Computed values

When beryllium- and germanium-codoped wurtzite AlN, with 12.5% and 12.5% of cation sites occupied, respectively (stress-free, one quasi-random Al36Be6Ge6N48 cell, single domain) is calculated with r²SCAN+rVV10, the e33^clamped-ion is -0.49 C/m², the ion-relaxation contribution to e33 is 1.76 C/m² and the clamped-ion C33 is 485 GPa.